ωB97M-V//ωB97X-D3(BJ) predicts that the gas-phase dissociation ScEt2(NH2)⁻ (rearranged) → ScEt2 + NH2⁻ (remark: not checked against measurements) has a D(0 K) of 3.98 eV.
ωB97M-V//ωB97X-D3(BJ) predicts that the gas-phase dissociation ScCp2(SH)⁺ → ScCp(SH) + Cp⁺ (remark: not checked against measurements) has a D(0 K) of 4.73 eV.